First-principles data

When Ba4Sr5Mn8TiO27 [R3m] is calculated with r2SCAN+U, the heat of formation is -2.61 eV atom⁻¹.
When AcRhGe₃ [Pm3̄n] is calculated with r²SCAN, the heat of formation is -0.60 eV atom⁻¹.
We ran r²SCAN on Be₂AsBr [I4̄2d] and found that its heat of formation is -0.43 eV atom⁻¹.
When RaHfN₂ [Pna2₁] is calculated with r2SCANh, the heat of formation is -1.43 eV atom⁻¹.
When LaNi₂SbP [P4/nmm] is calculated with r²SCAN, the heat of formation is -0.91 eV atom⁻¹.
When pyrochlore Pb₂Os₂O₇ is calculated with r²SCAN, the heat of formation is -1.18 eV atom⁻¹.
We ran r²SCAN on Mg₄Ga₂N [I4₁/amd] and found that its heat of formation is -0.44 eV atom⁻¹.
When LaCoN [P4₂/mmc] is calculated with r²SCAN, the heat of formation is -0.85 eV atom⁻¹.
We ran r²SCAN on TiAl₄C₄ [P3̄m1] and found that its heat of formation is -0.33 eV atom⁻¹.
We ran GGA-PBEsol on Rb₂MgAlGe₂ [P4̄m2] and found that its heat of formation is -0.16 eV atom⁻¹.
When Ca₂AsN [I4/mmm] is calculated with r²SCAN, the heat of formation is -1.09 eV atom⁻¹.
We ran HSE on Sc₇IrMo₈O₃₂ [C2/m] and found that its heat of formation is -2.46 eV atom⁻¹.